Calculated properties

| Formula | Space group | Case | Theory | Largest displacement of a host atom [angstrom] |
|---|---|---|---|---|
| Cs2S (cesium sulfide) | Pnma, No. 62 | Kr_i (q = 0), 48 atoms per supercell | DFT (r2SCAN) | 2.117 |
| La6AsP2Te3 | P-1, No. 2 | P_i (q = 0), 36 atoms per supercell | DFT (r2SCAN) | 1.015 |
| RuTlTeO6 | P312, No. 149 | Cu_i (q = 0), 27 atoms per supercell | DFT (PBEsol) | 0.137 |
| Co7Ge2Si2 | P-6m2 | neutral Ge interstitial, 33-atom cell | DFT (r2SCAN) | 2.226 |
| Zr3GaC2 | P63/mmc | neutral Zr interstitial, 36-atom cell | DFT (r2SCAN) | 1.914 |
| LaLuO3 (lanthanum lutetium oxide) | R-3, No. 148 | Kr_i (q = 0), 30 atoms per supercell | DFT (r2SCAN) | 1.443 |
| intermetallic YPd5Ga | P4/mmm, No. 123 | Ga_i (q = 0), 28 atoms per supercell | DFT (r2SCAN) | 0.084 |
| intermetallic SrRh4Ga6 | P-6m2, No. 187 | H_i (q = 0), 33 atoms per supercell | DFT (PBEsol) | 0.115 |
| CuCo2O4 | Fd-3m | neutral F interstitial, 28-atom cell | DFT (r2SCAN) | 0.093 |
| Sr2H2BrI | P4mm, No. 99 | Br_i (q = 0), 24 atoms per supercell | DFT (r2SCAN) | 3.087 |
| MgRh3B (magnesium rhodium boride) | Amm2, No. 38 | V_Mg (q = 0), 30 atoms per supercell | DFT (r2SCAN) | 0.397 |
| Cd6S2Se3Te | P3m1, No. 156 | Se_i (q = 0), 48 atoms per supercell | DFT (r2SCAN) | 1.657 |
| GeSi2 | Pm, No. 6 | Ge_i (q = 0), 24 atoms per supercell | DFT (r2SCAN) | 1.296 |
| ThP2S6 | P4_2/m, No. 84 | O_i (q = 0), 36 atoms per supercell | hybrid DFT (HSE06) | 0.802 |
| PdAg2GaF6 (palladium silver gallium fluoride) | P-1, No. 2 | He_i (q = 0), 30 atoms per supercell | DFT (r2SCAN) | 0.421 |
| Ga3Al2BAs6 | P3m1 | neutral F interstitial, 48-atom cell | DFT (r2SCAN) | 0.838 |